With r2SCAN with HSE06 band edges, we obtain for an O(i) center in monoclinic DyI3O9 (space group P2_1/c) (at the chemical potentials of the host's decomposition phases) a charge-state +4 formation energy (EF at the VB maximum) of -0.83 eV, a charge-state +3 formation energy (EF at the VB maximum) of -1.06 eV, a charge-state +2 formation energy (EF at the VB maximum) of -0.95 eV and a charge-state +1 formation energy (EF at the VB maximum) of 0.23 eV. Calculations on an O(N) center in hexagonal N2SeZr2 (space group P6_3/mmc) (under the most favorable growth conditions for the defect) with r2SCAN with HSE06 band edges (remark: further charges may be stable; Its formation energy is below zero at every Fermi level, so either the crystal takes up this defect in bulk, or a competing phase that would limit it isn't listed) yield a charge-state 0 formation energy (EF at the VB maximum) of -0.17 eV. With r2SCAN with HSE06 band edges, we obtain for interstitial Rh in Ba4RhSbO8 (space group Cmmm) (in the growth that favours it most) (remark: further charges may be stable) a charge-state +2 formation energy (EF at the VB maximum) of 2.32 eV and a charge-state +1 formation energy (EF at the VB maximum) of 3.06 eV. With r2SCAN with HSE06 band edges, we obtain for a Vac(O) center in ekanite (Ca2O20Si8Th) (lattice site 16k, frac. coords. 0.05 0.25 0.37, growth environment most conducive to this defect) (remark: further charges may be stable) a charge-state +2 formation energy (EF at the VB maximum) of -4.99 eV. With r2SCAN with HSE06 band edges, we obtain for Nb on Ti's site in BaMg3TiN4 (space group Cm) (in the growth that favours it most) (remark: further charges may be stable) a charge-state +1 formation energy (EF at the VB maximum) of -1.69 eV, a charge-state 0 formation energy (EF at the VB maximum) of 1.10 eV and a charge-state -1 formation energy (EF at the VB maximum) of 4.46 eV. Calculations on a Mo(Hf) center in trigonal HfMo2O8 (space group P-31c) (2b lattice site, (x, y, z) = (0, 0, 0), growth limit where this defect forms most easily) with r2SCAN+rVV10 with HSE06 band edges yield a charge-state +2 formation energy (EF at the VB maximum) of -4.34 eV, a charge-state +1 formation energy (EF at the VB maximum) of -2.00 eV, a charge-state 0 formation energy (EF at the VB maximum) of 0.88 eV and a charge-state -1 formation energy (EF at the VB maximum) of 4.46 eV. With r2SCAN with HSE06 band edges, we obtain for a Nb(Pb) center in monoclinic ClNbO8Pb2Se2 (space group P2_1) (at (0.31, 0.45, 0.52) on Wyckoff site 2a, growth optimized to form this defect) (remark: further charges may be stable) a charge-state +3 formation energy (EF at the VB maximum) of -2.77 eV, a charge-state +2 formation energy (EF at the VB maximum) of -0.39 eV and a charge-state +1 formation energy (EF at the VB maximum) of 2.36 eV. With r2SCAN+rVV10 with HSE06 band edges, we obtain for a Vac(S) center in cubic PaRbS3 (space group Pm-3m) (under the most favorable growth conditions for the defect) (remark: further charges may be stable) a charge-state 0 formation energy (EF at the VB maximum) of 1.88 eV. Calculations on a N(i) center in tetragonal BrNTh (space group P4/nmm) (under the most favorable growth conditions for the defect) with r2SCAN+rVV10 with HSE06 band edges yield a charge-state +5 formation energy (EF at the VB maximum) of -0.06 eV, a charge-state +4 formation energy (EF at the VB maximum) of 0.17 eV and a charge-state +3 formation energy (EF at the VB maximum) of 0.37 eV. Calculations on a Va(Bi) center in tetragonal scheelite BiO4V (under the most favorable growth conditions for the defect) with r2SCAN with HSE06 band edges yield a charge-state +1 formation energy (EF at the VB maximum) of 3.21 eV. With r2SCAN with HSE06 band edges, we obtain for interstitial Ba in Ruddlesden-Popper Ba2SnO4 (space group I4/mmm) (in the growth that favours it most) (remark: further charges may be stable) a charge-state +2 formation energy (EF at the VB maximum) of -1.04 eV, a charge-state +1 formation energy (EF at the VB maximum) of 3.26 eV and a charge-state 0 formation energy (EF at the VB maximum) of 7.61 eV. Calculations on interstitial K in KScO2 (space group R-3m) (in the growth that favours it most) with r2SCAN with HSE06 band edges (remark: further charges may be stable) yield a charge-state +1 formation energy (EF at the VB maximum) of 0.83 eV and a charge-state 0 formation energy (EF at the VB maximum) of 5.69 eV. With r2SCAN with HSE06 band edges, we obtain for an O(F) center in orthorhombic F2Mg2O3Se (space group Pnma) (under the most favorable growth conditions for the defect) a charge-state +1 formation energy (EF at the VB maximum) of -0.19 eV. Calculations on a Sb(W) center in 2H-S2W (under the most favorable growth conditions for the defect) with r2SCAN+rVV10 with HSE06 band edges (remark: further charges may be stable) yield a charge-state 0 formation energy (EF at the VB maximum) of 3.90 eV, a charge-state -1 formation energy (EF at the VB maximum) of 4.24 eV, a charge-state -2 formation energy (EF at the VB maximum) of 5.73 eV and a charge-state -3 formation energy (EF at the VB maximum) of 7.64 eV. With r2SCAN with HSE06 band edges, we obtain for a Ti(Ta) center in orthorhombic LiO3Ta (space group Pnma) (under the most favorable growth conditions for the defect) a charge-state 0 formation energy (EF at the VB maximum) of 1.77 eV and a charge-state -1 formation energy (EF at the VB maximum) of 2.63 eV. With r2SCAN with HSE06 band edges, we obtain for a Cl(O) center in distorted-rutile NbO2 (space group I4_1/a) (Wyckoff position 16f (0.12, 0.02, 0.75), at the chemical potential limit most favorable to the defect) (remark: further charges may be stable; The perfect crystal gains by a distortion that a defect or a carrier set off in another calculation, so it is probably unstable at 0 K, and these numbers are for the undistorted form) a charge-state +1 formation energy (EF at the VB maximum) of 0.70 eV. With r2SCAN with HSE06 band edges, we obtain for a K(Ba) center in monoclinic Ba2O5Y2 (space group C2/m) (under the most favorable growth conditions for the defect) a charge-state 0 formation energy (EF at the VB maximum) of 0.85 eV. With r2SCAN with HSE06 band edges, we obtain for a Mo(V) center in alpha-Mg2O7V2 (site 4e, (x, y, z) = (0.36, 0.74, 0.03), μ limit with the lowest defect E_form) (remark: further charges may be stable) a charge-state +1 formation energy (EF at the VB maximum) of -2.51 eV and a charge-state 0 formation energy (EF at the VB maximum) of 1.18 eV. With r2SCAN with HSE06 band edges, we obtain for a N(O) center in tetragonal O4SrW (space group P4/nbm) (under the most favorable growth conditions for the defect) (remark: further charges may be stable) a charge-state +1 formation energy (EF at the VB maximum) of 0.33 eV. With r2SCAN with HSE06 band edges, we obtain for an Al(Ge) center in Al2BaGe2O8 feldspar (Wyckoff position 8f (0.14, 0.07, 0.89), at the chemical potential limit most favorable to the defect) (remark: further charges may be stable) a charge-state 0 formation energy (EF at the VB maximum) of 2.26 eV and a charge-state -1 formation energy (EF at the VB maximum) of 3.92 eV. With r2SCAN with HSE06 band edges, we obtain for a Mn(Dy) center in rhombohedral DyO2Rb (space group R-3m) (under the most favorable growth conditions for the defect) a charge-state +2 formation energy (EF at the VB maximum) of -1.30 eV, a charge-state +1 formation energy (EF at the VB maximum) of -0.89 eV and a charge-state 0 formation energy (EF at the VB maximum) of 1.42 eV. Calculations on a C(N) center in triclinic N2OSrW (space group P1) (Wyckoff position 1a at (1.0, 0.03, 0.5), chemical potentials set by the host's decomposition phases) with r2SCAN with HSE06 band edges yield a charge-state +1 formation energy (EF at the VB maximum) of 2.79 eV. With r2SCAN+rVV10 with HSE06 band edges, we obtain for an O(N) center in hexagonal antiperovskite Ba3NSb (under the most favorable growth conditions for the defect) (remark: further charges may be stable) a charge-state +1 formation energy (EF at the VB maximum) of -1.25 eV and a charge-state 0 formation energy (EF at the VB maximum) of 0.17 eV. Calculations on a Vac(Ca) center in rhombohedral CaO6Sc2Ti (space group R3) (under the most favorable growth conditions for the defect) with r2SCAN with HSE06 band edges yield a charge-state +2 formation energy (EF at the VB maximum) of 0.52 eV. Calculations on a Mg(Ga) center in hexagonal AuCuGa2O4 (space group P-6m2) (under the most favorable growth conditions for the defect) with r2SCAN with HSE06 band edges yield a charge-state 0 formation energy (EF at the VB maximum) of 0.51 eV and a charge-state -1 formation energy (EF at the VB maximum) of 0.57 eV. Calculations on Sb on Sn's site in Ti2SnO6 (space group P-31m) (in the growth that favours it most) with r2SCAN with HSE06 band edges yield a charge-state 0 formation energy (EF at the VB maximum) of 0.62 eV. With r2SCAN with HSE06 band edges, we obtain for vanadium on the indium site in Rh2O3(II)-type In2O3 (under the most favorable growth conditions for the defect) (remark: further charges may be stable) a charge-state +1 formation energy (EF at the VB maximum) of -2.49 eV. With r2SCAN with HSE06 band edges, we obtain for a Fe(Ga) center in orthorhombic Ga2GeO5 (space group Cmcm) (under the most favorable growth conditions for the defect) (remark: further charges may be stable) a charge-state +3 formation energy (EF at the VB maximum) of -2.31 eV and a charge-state 0 formation energy (EF at the VB maximum) of 0.15 eV. Calculations on vanadium on the zirconium site in orthorhombic N4Zr3 (4c position, (x, y, z) = (0.07, 0.25, 0.12), μi fixed by equilibrium with the crystal's decomposition products) with r2SCAN with HSE06 band edges yield a charge-state +1 formation energy (EF at the VB maximum) of -0.14 eV. Calculations on Ag on Hf's site in monoclinic HfO2 (space group P21/c) (in the growth that favours it most) with r2SCAN with HSE06 band edges yield a charge-state -1 formation energy (EF at the VB maximum) of 5.35 eV, a charge-state -2 formation energy (EF at the VB maximum) of 7.58 eV and a charge-state -3 formation energy (EF at the VB maximum) of 10.61 eV. Calculations on a La(Ca) center in monoclinic CaO6Sr2W (under the most favorable growth conditions for the defect) with r2SCAN with HSE06 band edges (remark: further charges may be stable) yield a charge-state 0 formation energy (EF at the VB maximum) of 0.91 eV. With r2SCAN with HSE06 band edges, we obtain for O on F's site in AgSbF6 (space group Ia-3) (in the growth that favours it most) (remark: further charges may be stable) a charge-state 0 formation energy (EF at the VB maximum) of 1.10 eV.